[DFT (PBEsol)] ScZrRuIr (F-43m) (remark: doubtful): mean Fermi velocity ⟨vF⟩ = 3.566 10⁵ m/s
[HSE06 hybrid DFT] CaAgGe2 (P21/m): DOS near EF (about ±0.2 eV) = 0.209 states/eV per atom
[DFT (PBEsol)] orthorhombic Ir₅In₃ (Cmmm), In-site Zn (Zn_In) (next to 2 In and 10 Ir), 8.33% Zn doping: DOS near EF (about ±0.4 eV) = 0.930 states/eV per atom
[HSEsol] monoclinic ordered Zr₀.₅Ti₁.₅Ni₂InSb (C2) (remark: doubtful): CBM effective mass = 0.46 m_0